Calculated properties

[PBEsol] tetragonal Mg2CdZn2O5 (space group I-4m2): lowest optical phonon at the zone centre (negative if imaginary) = 64.45 cm⁻¹
[PBEsol] cubic InAlO3 (space group Pm-3m): volume = 9.9 Å³ per atom
[LDA] Mn3Ge (space group Pm-3m), +1.5% uniaxial strain along [001]: calculated band gap = 0.00 eV; vs experiment: unstrained Mn3Ge (phase not stated): band gap = 0 eV (a metal, no gap)
[SevenNet-l3i5 (machine-learned potential)] orthorhombic Ti2W2CoAl7 (space group Imm2): formation energy = -0.25 eV per atom
[PET-OMat-S (machine-learned potential)] trigonal In3Ag2Co2Sb3 (space group P3m1), uniaxially strained by -3.6% along [1-100]: energy relative to the unstrained cell = 5.154 meV/atom, uniaxial stress, positive in tension = -2.036 GPa
[r2SCAN] orthorhombic PtCoNi14 (space group Amm2): density of states within about 0.4 eV of the Fermi level = 1.112 states/eV per atom, spin polarisation near the Fermi level = -74.62 %, largest spin moment on one atom = 2.039 μB
[PET-OMat-S (machine-learned potential)] tetragonal MnIrCoAl (space group P4/nmm), uniaxially strained by +2.4% along [001]: volume = 13.1 Å³ per atom
[v2-sregTM] D03 Mn3Si: density of states within about 0.2 eV of the Fermi level = 0.555 states/eV per atom, mean Fermi velocity = 2.452 10⁵ m/s, spin polarisation near the Fermi level = -60.28 %, largest spin moment on one atom = 1.468 μB; vs experiment: ordered moment = 0.2 μB (Heusler type, for Mn, Mn II site, approximate)
[rev-vdW-DF2] trigonal Hf4WS4Se6 (space group P3m1): density = 7.312 g/cm³, mean distance to the nearest neighbour = 2.588 Å, lattice constant a = 3.615 Å, lattice constant c = 30.09 Å, mean distance from the W site to its 6 nearest neighbours = 2.597 Å
[vdW-DF-C09] hexagonal LaFCl2 (space group P6_3/mmc), +1.6% (0001) biaxial strain (remark: doubtful: it relaxed to a cell whose proportions differ from the given one's by over 8%): energy relative to the unstrained cell = 5.926 meV/atom, mean in-plane stress, positive in tension = 2.518 GPa
[rev-vdW-DF2] AgF2 (space group Immm), +3% biaxial strain in the (010) plane: density of states within about 0.2 eV of the Fermi level = 0.640 states/eV per atom, mean Fermi velocity = 1.923 10⁵ m/s, energy relative to the unstrained cell = 8.700 meV/atom, mean in-plane stress, positive in tension = 3.251 GPa
[r2SCAN+rVV10] triclinic C34H44 (space group P-1), P = 3 GPa: electron effective mass = 2.15 electron masses
[PET-OMat-S (machine-learned potential)] NiCoSn8 (space group C222): volume = 23.1 Å³ per atom
[r2SCAN] cubic TaFe3 (space group Fm-3m): volume = 12.9 Å³ per atom
[r2SCAN] rhombohedral MgZnS2 (space group R3m): calculated smallest direct gap = 3.012 eV
[r2SCAN] Ti3Co7 (space group C2/m), at 2.5 GPa: density of states within about 0.2 eV of the Fermi level = 0.873 states/eV per atom
[r2SCAN-L] trigonal HfVMo2N4 (space group P3m1), -1% (0001) biaxial strain (remark: doubtful: the average over energy may be far from the value at the Fermi level itself, and can even change the other way): density of states within about 0.2 eV of the Fermi level = 0.456 states/eV per atom
[HSE06] monoclinic Si (space group C2/m), +2.4% (010) biaxial strain (remark: without LO-TO splitting): highest zone-center phonon = 527 cm⁻¹; vs experiment: unstrained Si (diamond, Fd-3m): highest zone-centre phonon = 521 cm⁻¹ (Raman scattering)
[PBEsol] CaPbSeS (space group P4mm): elastic Debye temperature = 262.8 K
[r2SCAN] monoclinic Zr4CoNiGe2Si2 (space group Cm): density of states within about 0.2 eV of the Fermi level = 0.536 states/eV per atom
[r2SCAN+rVV10+SOC] tetragonal TiAu4 (space group I4/m), +1% (001) biaxial strain (remark: doubtful: the average over energy may be far from the value at the Fermi level itself, and can even change the other way): density of states within about 0.2 eV of the Fermi level = 0.565 states/eV per atom
[rVV10] triclinic C3H20Cl2N2O5Pt (space group P-1), P = 2 GPa (remark: doubtful: the cell isn't fully relaxed): calculated smallest direct gap = 1.856 eV
[LDA] hexagonal SrCd3Al2 (space group P6/mmm): calculated band gap = 0.00 eV
[WC] orthorhombic AgZn2GaO4 (space group Fmm2): density of states within about 0.4 eV of the Fermi level = 0.290 states/eV per atom
[PBEsol] monoclinic Ag2Te2Se (space group C2/m), -3% (001) biaxial strain: density of states within about 0.2 eV of the Fermi level = 0.486 states/eV per atom, mean in-plane stress, positive in tension = -1.372 GPa
[HSE06] RbNa5As2 (space group Immm), -0.5% biaxial strain in the (010) plane: volume = 31.8 Å³ per atom
[r2SCAN] rhombohedral Co2PtAl4 (space group R-3m), R-3m configuration, 50% heteroatomic pairs: density of states within about 0.4 eV of the Fermi level = 0.444 states/eV per atom, energy relative to the R-3m order with 100% unlike pairs = -63.54 meV/atom
[PBEsol] Sc3UCo6Ge2 (space group P3m1), +1% biaxial strain in the (0001) plane: density of states within about 0.4 eV of the Fermi level = 1.085 states/eV per atom, energy relative to the unstrained cell = 2.430 meV/atom, mean in-plane stress, positive in tension = 2.730 GPa
[RS-DDH] Ca2CdTe3 (space group Immm): calculated smallest direct gap = 1.906 eV
[r2SCAN] rhombohedral B5AlN4P2 (space group R3): lattice constant a = 4.948 Å, lattice constant c = 15.20 Å, density = 3.076 g/cm³, mean distance to the nearest neighbour = 1.623 Å
[PBEsol] tetragonal Zr5N4 (space group I4/m): density of states within about 0.2 eV of the Fermi level = 0.442 states/eV per atom
[LDA] tetragonal W3CoNi4 (space group P4/mmm): magnetic moment = 0.28 μB per atom